With LAK with a full core hole on r²SCAN geometries, we obtain for an O atom (neighbours Ga at 1.88 Å (which has 4 O), Ga at 1.90 Å (4 O), In at 2.24 Å (5 O), Zn at 2.45 Å (5 O)) in a-InGaZnO₄ cooled at a rate of 3 × 10¹² K/s (defect-free quenched configuration #1, spectral broadening 1 eV, measured ZnO peak used as the energy calibration standard) (remark: not checked against measurements; a learned potential made the glass) a peak cross-section of the O K-edge absorption (1st of 2 peaks) of 1.09 Mb and a peak cross-section of the O K-edge absorption (2nd of 2 peaks) of 0.44 Mb.